Compound & System & Theory & Remark & Result \\
\hline
bond cleavage in HCOOH* yielding CHOH* and O* on the (211) facet of Ir after preadsorption of 1.6 C5H4Et per nm² & lateral cell area: 1.82 nm² & RPBE//rev-vdW-DF2 & not checked against measurements & reaction energy for separately adsorbed reactants and products -0.77 eV \\
elementary step CHCHCHC* + O* → CCHCHC* + OH* on Pt(111) & - & RPBE//rev-vdW-DF2 & not checked against measurements & reaction energy for separately adsorbed reactants and products 0.00 eV \\
elementary step CH$_{2}$C(O)CHC(CH$_{2}$)O* + O* → CH$_{2}$C(O)CHC(CH)O* + OH* on Rh(100) & - & rev-vdW-DF2 & not checked against measurements & reaction energy for separately adsorbed reactants and products 0.21 eV \\
elementary step SiH$_{4}$* → SiH$_{3}$* + H* on the Ni/Si-terminated NiSi(111) surface precovered by 1.3 iPr-amd nm⁻² & 1.54 nm² cell, iPr-amd: N,N'-diisopropylacetamidinate & RPBE//rev-vdW-DF2 & not checked against measurements; an adsorbed state may be short-lived & reaction energy for separately adsorbed reactants and products -0.85 eV \\
reaction Si2H6* → SiH3SiH2* + H* on Si-terminated IrSi(011) (axes b < a < c) precovered with 2.5 CH2CHCH2 per nm² & lateral cell area: 1.57 nm² & RPBE//rev-vdW-DF2 & not checked against measurements; it may split as it lands & reaction energy for separately adsorbed reactants and products -1.22 eV \\
bond scission in HfBr$_{4}$* yielding HfBr$_{3}$* + Br* on Si-terminated HfSi(210) (axes chosen so that b < c < a) & - & RPBE//rev-vdW-DF2 & this method puts whole depositions too far uphill & reaction energy for separately adsorbed reactants and products -0.16 eV \\
(100)-oriented ZrN with a clean surface & etch step *Zr + *NH2 + HF(g) → *Zr-F + NH3(g) (HF turning NH2 into NH3; once the site has reacted with 2 HF), A = 1.36 nm² per surface cell & rev-vdW-DF2//r²SCAN+rVV10 & not checked against measurements; other bonds change too & best-site net reaction energy including product desorption, relative to the separated reactants -0.60 eV \\
clean Si(001)-2x1 with its in-plane lattice constant changed by +3.0% & reaction Bi (second layer) + Si (top layer) → Bi (top layer) + Si (second layer) (direct exchange between the top two layers; the two bonded atoms swap places directly, with no adatom or vacancy to help), lateral cell area of 2.51 nm² & rev-vdW-DF2//r²SCAN+rVV10 & not checked against measurements; a bare dimer is flat rather than buckled in some state; on this stretched face a flat dimer may be lower & best-site reaction energy to the product, among the sites sampled -1.26 eV \\
amorphous Si$_{2}$N$_{2}$O with 1.7 × 10¹⁴ NH$_{2}$/cm², 3.4 × 10¹⁴ OH/cm² and 3.4 × 10¹⁴ NH/cm² & etch step (*N)(*O)2Si(NH2) + HCl(g) → (*O)2SiCl(NH2) + *NH (HCl breaking the Si-N back bond), Si site with initial bond lengths Si-O 1.63, 1.64 Å and Si-N 1.71, 1.72 Å, breaking the 1.72 Å bond, 1.18 nm² cell & RPBE//r²SCAN+rVV10 & not checked against measurements; one patch of a glass that a learned potential made; one site of one small amorphous model; the surface is metastable, as it has a lower form & relative energy of the product at the best site found (separated reactants as zero) 0.71 eV \\
(110) face of In$_{0.5}$Ga$_{0.5}$As with no preadsorbed species & etch step Cl2(g) → Cl (on 1 As) + Cl (on 1 Ga) (Cl2 breaking its Cl-Cl bond), 1.46 nm² slab model & rev-vdW-DF2//r²SCAN+rVV10 & not checked against measurements; the alloy is an ordered stand-in & ΔE$_{rxn}$ from isolated reactants to product -2.68 eV \\
the reaction C2H5* → C2H4* + H* on Al-terminated D023-ZrAl3(110) & - & optB88-vdW//rev-vdW-DF2 & not checked against measurements & reaction energy for separately adsorbed reactants and products 0.08 eV \\
the reaction Al(hfac)Cl* → Al(hfac)* + Cl* on Al/Cu-terminated η2-CuAl(001) (axes b < c < a) & hfac: hexafluoroacetylacetonate & rev-vdW-DF2 & this method puts whole depositions too far uphill & reaction energy for separately adsorbed reactants and products 0.51 eV \\